Simulation summary

When K2PtTe3 in C2/m is calculated with r²SCAN+rVV10, the G is 12 GPa and the modulus of elasticity is 32 GPa.

We ran r2SCAN on TcGa2Al in #136 (remark: the magnetic order is undecided) and found that its largest atomic magnetic moment is 0.44 Bohr magnetons, its magnetization is 0.13 T, its magnitude of the spin polarisation P at the Fermi energy is 10 % and its magnetic energy difference ΔE = E_other − EFM (lowest-energy other order) is 2 meV per magnetic atom.

When NaCaSbO4 in #14 is calculated with r2SCAN, the mass density is 4.53 g/cm3, the E_compound − E_competing phases is 21 meV per atom and the cohesive energy (E_coh) is 4.67 eV atom⁻¹.

We ran r²SCAN+U on TlTiTaO6 in #14 and found that its mass loss as O2 in the first decomposition step is 2.0 %.

When the (100) surface of Tb2MgS4 in #227 (alt. termination) is calculated with r2SCAN (remark: may be polar), the E_surf is 0.86 J m⁻².

When Mn2Pd6B in #225 is calculated with r2SCAN, the atomic volume is 14.3 Å³ per atom.

When the (101) surface of RbBa2BiO in P4/mmm is calculated with r²SCAN+rVV10 (remark: about 0.6 eV more on a face of like energy), the depth of the valence band maximum below the vacuum level in semilocal DFT is 1.56 eV and the χ (semilocal DFT) is 1.23 eV.

When Bi4Sb3Te in Pm is calculated with r²SCAN+rVV10, the magnetic moment is 0.00 μB per atom.

We ran r2SCAN on Sm4RhSn4 in #12 and found that its formation energy per atom is -0.90 eV atom⁻¹.

We ran PBEsol on Ti2Fe4SnSi in #123 (compare: mixture) and found that its V0 (PBEsol) is 12.19 Å³ per atom, its energy of formation ΔEf (GGA-PBEsol) is -0.518 eV atom⁻¹ and its maximum atomic moment m_max at the PBEsol level is 0.00 Bohr magnetons.

We ran a learned potential, on a structure that the potential relaxed and DFT didn't on GeNb3S3 in #176 and found that its volume of the MLFF-optimized structure without DFT optimization is 19.91 Å³ per atom, its energy of formation ΔEf from a machine-learned interatomic potential at the geometry optimized with that potential rather than DFT is -0.956 eV atom⁻¹ and its machine-learned force field energy above the hull of competing phases (MLFF-optimised geometry, not optimised by DFT) is 120 meV per atom.

We ran r2SCAN on KBa2Mo2ReO12 in #15 and found that its G is 21 GPa and its modulus of elasticity is 56 GPa.